With r²SCAN+rVV10, we obtain for NaAlF4 (010) on top of InP (110) a work per unit area to separate the interface into two free surfaces of 0.204 J/m^2, a shortest film–substrate distance of 3.05 Å and an interface dipole barrier of -0.394 eV. Calculations on In (110) on top of CoPt (101), coincidence cell 4 with r²SCAN+rVV10 yield a work per unit area to separate the interface into two free surfaces of 2.36 J/m^2, a shortest film–substrate distance of 2.64 Å and a contact potential difference Φ(In) − Φ(CoPt) of -1.15 eV. With r²SCAN+rVV10, we obtain for WN (0001) on top of ZrMo2O8 (20-1) (remark: this method failed a lab check: work of separation) a work per unit area to separate the interface into two free surfaces of 3.18 J/m^2. Calculations on Ba3V2O8 (0001) on top of MoSe2 (0001) with r²SCAN+rVV10 yield a work per unit area to separate the interface into two free surfaces of 0.331 J/m^2, a shortest film–substrate distance of 3.58 Å and an interface dipole barrier of -0.517 eV. With r²SCAN+rVV10, we obtain for Pt2Si (112) on top of Ni3S2 (01-12), coincidence cell 4 a work per unit area to separate the interface into two free surfaces of 2.06 J/m^2, a shortest film–substrate distance of 2.26 Å and a contact potential difference Φ(Pt2Si) − Φ(Ni3S2) of 0.218 eV. With r²SCAN+rVV10, we obtain for AlP (110) on top of GaAs (100), coincidence cell 2 a work per unit area to separate the interface into two free surfaces of 0.908 J/m^2, a shortest film–substrate distance of 2.30 Å and an interface dipole barrier of 0.797 eV. Calculations on Pd4Se (001) on top of cubic LaAlO3 (100), coincidence cell 2 with r²SCAN+rVV10 (remark: this method failed a lab check: work of separation) yield a work per unit area to separate the interface into two free surfaces of 1.98 J/m^2. Calculations on FeSe2 (101) on top of monoclinic Ga2O3 (100) with r²SCAN+rVV10 yield a work per unit area to separate the interface into two free surfaces of 0.455 J/m^2, a shortest film–substrate distance of 2.87 Å and an interface dipole barrier of -0.438 eV. With r²SCAN+rVV10, we obtain for PtSn2 (111) on top of CdO (100) (remark: this method failed a lab check: work of separation) a work per unit area to separate the interface into two free surfaces of 0.930 J/m^2. Calculations on Cu (100) on top of CaWO4 (101), coincidence cell 3 with r²SCAN+rVV10 (remark: this method failed a lab check: work of separation) yield a work per unit area to separate the interface into two free surfaces of 0.694 J/m^2. Calculations on δ-NbN (100) on top of Ag2BaGeS4 (001) with r²SCAN+rVV10 (remark: this method failed a lab check: work of separation) yield a work per unit area to separate the interface into two free surfaces of 0.814 J/m^2. Calculations on GaSb (110) on top of AgAlTe2 (110) with r²SCAN+rVV10 yield a work per unit area to separate the interface into two free surfaces of 1.02 J/m^2, a shortest film–substrate distance of 2.65 Å and an interface dipole barrier of -0.0555 eV. Calculations on P63/mcm Ta5N6(0001) on P-3m1 SrMg2As2(0001) with r²SCAN+rVV10 (remark: this method failed a lab check: work of separation) yield a work per unit area to separate the interface into two free surfaces of 2.09 J/m^2. Calculations on Sc2C (0001) on top of ZrTe3 (001) with r²SCAN+rVV10 yield a work per unit area to separate the interface into two free surfaces of 2.34 J/m^2, a shortest film–substrate distance of 2.84 Å and a contact potential difference Φ(Sc2C) − Φ(ZrTe3) of -0.725 eV. Calculations on LaMg2 (111) on top of WSe2 (0001) with r²SCAN+rVV10 (remark: this method failed a lab check: work of separation) yield a work per unit area to separate the interface into two free surfaces of 0.810 J/m^2. Calculations on V (111) on top of Ru (0001) with r²SCAN+rVV10 yield a work per unit area to separate the interface into two free surfaces of 5.51 J/m^2, a shortest film–substrate distance of 2.38 Å and a contact potential difference Φ(V) − Φ(Ru) of -1.45 eV.